single layer of SnS-type SnSiSeTe with Si and Te in the upper sublayer and Sn and Se in the lower sublayer, uniform P reversal with clamped lattice, s the all-atom path length / r2SCAN+rVV10 (remark: not checked against measurements; the gap closes away from the polar form, so it's sensitive to the k-mesh) / energy at reaction coordinate s = 0.7 Å with respect to the initial structure 100.1 meV per 4-atom cell / energy at reaction coordinate s = 0.87 Å with respect to the initial structure 33.8 meV per 4-atom cell / energy at reaction coordinate s = 1.03 Å with respect to the initial structure 0.0 meV per 4-atom cell
bare (111)-oriented nickel surface, ordered monolayer of the thiol C8H18S (R-SH → RS* + ½ H2, R = octyl), packing density 3.85 molecules/nm², 1 per supercell / rev-vdW-DF2 (remark: this kind of calculation missed its lab check; such changes were mostly too negative) / work function shift relative to the uncoated surface -1.37 eV
amidinate-anion loss channel TiCl3(Me-amd) + e⁻ → TiCl3 + Me-amd⁻ for the isolated molecule, Me-amd: N,N'-dimethylacetamidinato / PBE0-D3(BJ)//ωB97X-D3(BJ) (remark: not checked against measurements) / thermochemical reaction threshold ΔE(0 K) 1.89 eV
α-cristobalite SiO2(101) slab bearing 4.9 single silanols (≡Si-OH) per square nanometer of surface, band of the O-H stretch of OH bonded to Hf (the highest in wavenumber of 3 such; one mode per cell) at the reacting site before the step Hf-O-H* + Ti(OMe)4 → Hf-O-Ti(OMe)3* + MeOH (earlier: HfCl4 binds at O-H and loses Cl as HCl, then H2O replaces the grafted group's Cl with OH, releasing HCl (three times)), 1.6 nm² surface cell / DFT-PBEsol (remark: such values missed their lab check in r2SCAN+rVV10) / wave number (harmonic) 3828 cm-1